DFT results

Q: What does HSE06 give for F on S's site in zinc-blende ZnS [F-43m]?
A: The distance between F and its nearest neighbor Zn in the +1 charge state is 2.04 Å, the displacement of F from the lattice site in charge state +1 is 0.45 Å, the distance between F and its nearest neighbor Zn in the -1 charge state is 1.97 Å and the displacement of F from the lattice site in charge state -1 is 1.18 Å.